Simulation summary

Q: What does r2SCAN+rVV10 give for C30H34Co2N4O8 [P-1]?
A: The B_0 is 18 GPa.

Q: What does r2SCAN+rVV10 give for CuS2F [C2221]?
A: The mean Bader charge on copper atoms is 0.91 e, the mean Bader charge on sulfur atoms is -0.08 e and the mean Bader charge on fluorine atoms is -0.74 e.

Task: estimate the r2SCAN meta-GGA result for hexagonal Mn3VZr2 [No. 194].
Answer: T_CW -1600 K

Q: What does r2SCAN+rVV10 give for monoclinic C2H9GaN2 [No. 9]?
A: The nearest-neighbour bond length d(N–H) is 1.03 Å, the nearest-neighbour bond length d(H–C) is 1.09 Å, the nearest-neighbour spacing d(N–N) is 1.44 Å and the nearest-neighbour bond length d(H–Ga) is 1.55 Å.

Q: What does r2SCAN meta-GGA give for cubic W4InSe8 [No. 216]?
A: The C11 is 134 GPa, the C12 is 61.9 GPa and the C44 is 53.5 GPa.

Task: estimate the r2SCAN meta-GGA result for orthorhombic Al4Ag2Ba [No. 65].
Answer: nearest-neighbour bond length d(Ag–Al) 2.66 Å and nearest-neighbour bond length d(Ba–Ag) 3.43 Å

Task: estimate the r2SCAN meta-GGA result for cubic Cu3CaGe4O12 [No. 204].
Answer: formation energy per atom -1.65 eV atom⁻¹

Q: What does r2SCAN+rVV10 give for orthorhombic Sr2GeTeSe5 [No. 36]?
A: The DOS(E_F) (with SOC) is 0.11 per eV per atom.